DFT results

According to DFT-PBEsol, L12 TaIr3 (Pm-3m) has a density of states within about 0.4 eV of the Fermi level of 0.412 states/eV per atom.
According to rev-vdW-DF2, a sheet of GeSb2Te4 (R3m) (1 layer) has a mean electron effective mass of 0.09 m_e.